Simulation summary

compound	space group	functional	net moment [μB/atom]
MnReCl6	R3	r2SCAN+U	0.25